Computed values

amorphous In-Ga-O with In:Ga = 1:5, O atom (bonded to 3 Ga; 3.58 Å from the defect) at an O vacancy (charge 0; the missing O was bonded to 3 Ga; nearest metals Ga at 1.5 Å, Ga at 1.8 Å, Ga at 2.4 Å, Ga at 2.9 Å and In at 3.6 Å)
functional: HSE06 on r²SCAN geometries
remark: such values missed their lab check; a learned potential made the glass
C_Q (e²qQ/h) of ¹⁷O: 4.81 MHz

bare h-La2O3(0001), O atom (in CHO2; bonded to C, and to La of the surface; accepting an H bond from O) of reacted HCOOH (split into CHO2 (on La) and H (on O)), adsorbed at an areal density of 0.83/nm²
functional: PBEsol ΔSCF on r²SCAN+rVV10 geometries
remark: not checked against measurements; other products may be lower; a little less sure, as it converged slowly
chemical shift ΔE_b of the oxygen 1s binding energy relative to oxygen bonded to carbon in HCOOH vapour: -2.51 eV

β-Si3N4(0001) surface terminated with 6.0 NH2 and 6.0 NH per nm², gain peak (mostly the twist of NH2 bonded to two Si) in the infrared difference spectrum (after less before, reacting groups only, field normal to the surface, 20 cm-1 line width) of the step N-H* + MoF6 → N-MoF5* + HF, computational cell 1.5 nm² in area
functional: r²SCAN+rVV10
remark: such values missed their lab check in r2SCAN+rVV10; other bonds also changed, which the equation doesn't show; the product may have lower forms
harmonic normal-mode frequency: 1154 1/cm

Si on Ga's site with added H near the interface of pseudomorphic Al0.25Ga0.75N on GaN(0001), in the GaN, 3.6 Å away from interface 1 with Al0.25Ga0.75N, gallium face (0001)
functional: r²SCAN
remark: one site in one model; shallow levels aren't counted; the passivant doesn't stay bonded at the defect
thermodynamically stable charge state for E_F at the GaN valence band maximum: 2 e
charge state with the lowest formation energy for E_F at the CBM of GaN: 0.00 e

perovskite SrZrO3 with 1 La and 1 K for Sr per 8 formula units, lowest-energy configuration found, zero stress, space group Pm, pseudocubic axes with a ≤ b ≤ c
functional: DFT-LDA
remark: not checked against measurements; the cell is polar, so this may be a frozen ferroelectric's response; includes local shifts around the defects
polarization P from ionic displacements and formal charges: 5.1 μC cm⁻²

zirconium-doped Zn2SnO4 (P4122) (Zr on 6.25% of Sn sites, 7.7 × 10²⁰ Zr atoms per cm³), periodically repeated neutral dopants, lattice constants fixed at the undoped r2SCAN values, no SOC
functional: TASK on r²SCAN geometries
remark: the same calculation in HSE06 missed its lab check
computed change in E_g with doping (host-like valence edge to host-like conduction edge): 0.092 eV

reaction Co(EtCp)2(g) + 14 H2O2(g) → Co(s) + 14 CO2(g) + 23 H2(g)
functional: rev-vdW-DF2
remark: this method missed its lab check, putting depositions too far uphill
ΔE_rxn (electronic): -34.94 eV
Δ_rG at 200 °C, p_i = 1 bar for every gas: -51.52 eV
Δ_rG at 300 °C, p_i = 1 bar for every gas: -54.07 eV
Δ_rG at 400 °C, p_i = 1 bar for every gas: -56.65 eV

cubic Al1 Sb1 (F-43m, cubic), recoiling Al atom, coordination 4 Sb, 144-atom box, 0 K, recoil angle ≈3° to [111] and 3° to a PKA-to-neighbor bond vector, impact parameter b = 0.1 Å for Sb 2.7 Å ahead
functional: r²SCAN molecular dynamics
peak kinetic energy of the most energetic secondary recoil for a primary recoil of 6.91 eV: 2.9 eV
peak kinetic energy of the most energetic secondary recoil for a primary recoil of 8.29 eV: 3.6 eV
peak kinetic energy of the most energetic secondary recoil for a primary recoil of 9.95 eV: 4.4 eV
peak kinetic energy of the most energetic secondary recoil for a primary recoil of 11.9 eV: 5.4 eV
peak kinetic energy of the most energetic secondary recoil for a primary recoil of 13.1 eV: 6.0 eV
peak kinetic energy of the most energetic secondary recoil for a primary recoil of 14.3 eV: 6.6 eV

polar orthorhombic HfO2 (Pca21, orthorhombic), oxygen interstitial neighboring zirconium at the hafnium position, charge -1, spin 1/2, about C1 symmetry, nucleus: Hf with 7 O at 2.05 to 2.22 Å, 2.07 Å from the atom with the most spin
functional: HSE
remark: this charge is never the stable one; the electron may be partly the host's own
Voronoi spin population of the atom: -0.009 electrons
p-orbital spin population in the atom's PAW sphere: -0.001 electrons
integrated d spin density inside the atomic PAW sphere: -0.009 electrons

amorphous In-Zn-O with In:Zn = 1:1, O atom (bonded to 4 In; 3.35 Å from the defect) at interstitial H (charge -1; as H on metal; nearest metals Zn at 1.6 Å, Zn at 1.7 Å, In at 3.3 Å, Zn at 3.5 Å and In at 3.6 Å)
functional: LAK on r²SCAN geometries
remark: such values missed their lab check; a learned potential made the glass; usually not the lowest form at this charge
C_Q (e²qQ/h) of ¹⁷O: -2.33 MHz

amorphous Ga-Zn oxide (Ga:Zn = 1:1), O atom (bonded to 1 Ga and 3 Zn; 3.96 Å from the defect) at an O vacancy holding one H (charge -1; as H on metal; the missing O was bonded to 2 Ga and 1 Zn; nearest metals Ga at 1.8 Å, Ga at 1.8 Å, Zn at 2.4 Å, Zn at 3.0 Å and Zn at 3.3 Å)
functional: HSE06 on r²SCAN geometries
remark: such values missed their lab check; a learned potential made the glass; metals trap two of the electrons
C_Q (e²qQ/h) of ¹⁷O: 2.65 MHz

Ga2O3 glass, one triplet O2 molecule, energetically preferred site in one glass model, centered 2.08 Å from the nearest atom of the unperturbed network, closest approach O–O at 2.57 Å
functional: r²SCAN on r²SCAN+rVV10 geometries
remark: not checked against measurements; a learned potential made the glass; the search can miss sites where the gas takes an electron or reacts
solution energy (relative to the free gas, negative if bound): 0.92 eV

clean (1-102) facet of α-phase Al2O3, ordered monolayer of the thiol C12H26S (R-SH → RS* + H*, R = dodecyl, H* on a surface anion), packing density 4.11 molecules/nm², 1 per supercell
functional: optB88-vdW on rev-vdW-DF2 geometries
remark: not checked against measurements
reaction energy per molecule relative to the uncoated surface and gas-phase molecules (negative = favorable): -2.88 eV

Al monomer at an A step (square microfacet) on Ti(0001)
functional: transition-state theory on PBEsol
remark: the same calculation in r2SCAN+rVV10 missed its lab check on barriers; the prefactor is assumed, and may be tenfold off
interlayer mass-transport rate per path, exchange mechanism, downward, at 25 °C: 2.4e+08 s⁻¹
interlayer mass-transport rate per path, exchange mechanism, downward, at 100 °C: 1.7e+09 s⁻¹
interlayer mass-transport rate per path, exchange mechanism, downward, at 250 °C: 1.6e+10 s⁻¹
interlayer mass-transport rate per path, exchange mechanism, downward, at 400 °C: 5.5e+10 s⁻¹

low-cristobalite SiO2(101) (single-silanol coverage: 4.9 nm⁻²), band of the O-H stretch of OH bonded to Si (the higher in wavenumber of 2 such; one mode per cell) at the reacting site after the step Y-O-H* + HfCl4 → Y-O-HfCl3* + HCl (earlier: YCp3 binds at O-H and loses Cp as CpH, then H2O replaces the grafted group's Cp with OH, releasing CpH (twice)), computational cell 1.6 nm² in area
functional: GGA-PBEsol
remark: such values missed their lab check in r2SCAN+rVV10; another conformer than in r2SCAN+rVV10; one OH had gained or lost an atom beforehand, which the equation doesn't show; the product may have lower forms
harmonic normal-mode frequency: 3749 1/cm

3C-SiC (F-43m, cubic), manganese at the silicon position, 3C, +1 charge state, spin-1, nearly tetrahedral (T_d) symmetry
functional: HSE
remark: may be spin-contaminated
total spin population on the C atoms: -0.87 electrons
total spin population on the Mn atoms: 2.76 electrons
total spin population on the Si atoms: 0.11 electrons

O migration along the Σ5 (210)[001] symmetric tilt grain boundary in fcc Au
functional: GGA-PBEsol
remark: the same calculation in r2SCAN missed its lab check
ΔE_sub of O relative to the most stable O state there: 0.05 eV
energy difference between interstitial O and the most stable state of O there: 0.00 eV

gaseous Zr(OMe)4(NCMe), name: (acetonitrile)tetramethoxozirconium
functional: binary-encounter-Bethe (BEB) theory on Hartree-Fock orbitals with an ωB97M-V threshold
remark: not checked against measurements
total electron impact ionisation cross-section at 10 eV: 0.264 Å²
total electron impact ionisation cross-section at 12 eV: 1.03 Å²
total electron impact ionisation cross-section at 15 eV: 3.18 Å²
total electron impact ionisation cross-section at 20 eV: 8.45 Å²
total electron impact ionisation cross-section at 30 eV: 17.2 Å²
total electron impact ionisation cross-section at 50 eV: 25.2 Å²

C (Fd-3m), O on C's site next to O on C's site, charge +1, spin 1/2, about Cs symmetry
functional: DD-PBE0 on HSE06 geometries
total spin population on the C atoms: 0.89 electrons
total spin population on the O atoms: 0.11 electrons

substitutional Nb impurity at a lattice site 1.8 Å beneath the (100) surface of Ir
functional: rev-vdW-DF2
remark: this method missed its lab check on pure metals; the real surface reconstructs, unlike this one
Nb-for-Ir substitution energy vs. solid niobium and iridium: -2.26 eV
segregation energy relative to the equivalent site 3.8 Å below the surface (negative if this site is favored): -0.50 eV

(111) SrF2, reaction Sr(dmae)2* → Sr vacancy + Sr(dmae)2(g) (dmae = 2-dimethylaminoethoxide) at a top Sr atom (originally bonded to 7 F), periodic surface cell, 1.29 nm² in area
functional: HSE06-D3(BJ)//r²SCAN+rVV10
remark: not checked against measurements; crowded by its periodic images
energy change on desorption of the etch product: 6.86 eV

amorphous Ga-Zn-O with Ga:Zn = 2:1, O atom (bonded to 2 Ga and 1 Zn; 2.37 Å from the defect) at interstitial H (charge -1; as a hydroxyl; nearest metals Ga at 2.4 Å, Ga at 2.5 Å, Ga at 2.6 Å, Ga at 2.8 Å and Zn at 3.0 Å)
functional: LAK on r²SCAN geometries
remark: such values missed their lab check; a learned potential made the glass; metals trap two of the electrons; includes a lasting rearrangement of the glass
C_Q (e²qQ/h) of ¹⁷O: 5.99 MHz

metathesis reaction Ta(CH3)3Cl2 + SiCl(CH3)3 → Ta(CH3)2Cl3 + Si(CH3)4 in the gas phase
functional: PBE0-D3(BJ)//ωB97X-D3(BJ)
remark: not checked against measurements
ΔH_rxn at 298 K: -42.0 kJ/mol

amorphous Ga-Zn oxide (Ga:Zn = 1:2), Ga atom (bonded to 4 O; 3.89 Å from the defect) at interstitial H (charge +1; as a hydroxyl; nearest metals Ga at 2.3 Å, Zn at 2.4 Å, Ga at 2.4 Å, Ga at 2.6 Å and Zn at 2.7 Å)
functional: r²SCAN
remark: such values missed their lab check; a learned potential made the glass
⁷¹Ga NMR quadrupolar coupling parameter C_Q: 15.2 MHz
electric-field-gradient (EFG) asymmetry η: 0.26

otherwise adsorbate-free InAs(110) surface, reaction C2H5* + H* → C2H6(g) (recombinative desorption) at two top atoms that face each other across a trough (In-C2H5 and As-H), slab model with a 1.57 nm² lateral cell
functional: r²SCAN+rVV10
remark: this method missed its lab check on barriers
activation energy: 0.84 eV
energy barrier of the reverse surface reaction, from adsorbed products: 1.93 eV

As dangling bond (backed by three Ga) near the interface of HfO2 on GaAs(110), 1.2 Å into the GaAs from interface 2, the lower (110) face of GaAs against HfO2, total charge 0, reaction: As• + H2O → As-OH + H
functional: r²SCAN
remark: one path at one site in one model; the released atom ends up bonded, not free; an end point may not be fully relaxed; more than one step, with one saddle converged; not checked against measurements
TS energy referenced to the separated reactants, neutral dangling bond and gas-phase H2O: 1.37 eV

[Bi(H2PO4)2(H2O)4]+ (solvent: water), distorted pentagonal pyramidal, singlet, ligand bound by 2 phosphoryl O, protonated at phosphoryl O ×4; ligand, in any protonation state: phosphate
functional: B3LYP-D4/C-PCM with no outer waters
maximum harmonic vibrational wavenumber: 3820 1/cm

missing Si atom close to the Al2O3/Si(001) heterointerface, 3.0 Å into the Si from interface 2, the lower (001) face of Si against Al2O3, at a site bonded to 4 Si, Fermi level at the VBM of Si, against Si
functional: HSE
remark: one site in one model; a broken-symmetry spin state; not checked against measurements
formation energy (q = 0): 4.30 eV

F-adsorbed W(100) (θ = 20.0 F/nm², initially adsorbate-free surface), removal of one surface atom as WF4(g), periodic surface cell, 0.80 nm² in area
functional: RPBE//r²SCAN+rVV10
remark: not checked against measurements; a rebuilt layer, which a real surface needn't reach; an upper bound; r2SCAN+rVV10's magnetism here may be an artefact
ΔE_removal at the most favorable site found, with any ligands drawn from the surface: 1.37 eV

In-Ga-Zn oxide (amorphous, 5:1:3 metal atomic ratio), O atom (bonded to 3 In and 1 Ga; to 2 In, 1 Ga and 1 Zn without the defect; 2.74 Å from the defect) at interstitial H (charge -1; as a hydroxyl; nearest metals Zn at 2.6 Å, In at 2.6 Å, Ga at 2.6 Å, Zn at 2.6 Å and Ga at 2.7 Å)
functional: HSE06 on r²SCAN geometries
remark: such values missed their lab check; a learned potential made the glass; it may ionize in a larger cell; metals trap two of the electrons, and in HSE06 such forms are almost never as stable as charge +1; includes a lasting rearrangement of the glass
C_Q (e²qQ/h) of ¹⁷O: 4.17 MHz

In2O3 in the amorphous phase, In atom (bonded to 5 O; 2.60 Å from the defect) at an O vacancy holding two H (charge +2; as one H on metal and a hydroxyl; the missing O was bonded to 4 In; nearest metals In at 2.0 Å, In at 2.3 Å, In at 2.4 Å, In at 2.9 Å and In at 4.0 Å)
functional: r²SCAN
remark: such values missed their lab check, which had only other elements; a learned potential made the glass
C_Q(¹¹⁵In): -158 MHz
electric-field-gradient (EFG) asymmetry η: 0.54

one Hf atom on free-standing monolayer 1T-TiS2 with one S vacancy in the upper face, where it lands from below
functional: r²SCAN+rVV10
remark: this method missed its lab check; the atom pulls one of the sheet's from its place
z (mid-plane of the sheet = 0): -2.44 Å